| Crystal | Space group | Functional | Mixing enthalpy with respect to P312 HfZrTiS$_6$ and P312 HfZrTiTe$_6$ [meV/atom] |
|---|---|---|---|
| HfZrTiTe$_3$S$_3$ | P1 | HSE06+D3(BJ) | 25.98 |